DFT results

According to r2SCAN, TaMnFe (Imma) has a 400–700 nm absorption cross section per volume of a sphere in water in the small-particle limit of 11 μm²/μm³ and a 700–1350 nm absorption cross section per volume of a sphere in water in the small-particle limit of 2.8 μm²/μm³.
At the r2SCAN+rVV10 level, KTl3U2Te6 (potassium thallium uranium telluride) (C2/m) shows a mean Bader charge on potassium atoms of 0.77 e, a mean Bader charge on thallium atoms of 0.49 e, a mean Bader charge on uranium atoms of 1.75 e and a mean Bader charge on tellurium atoms of -0.95 e.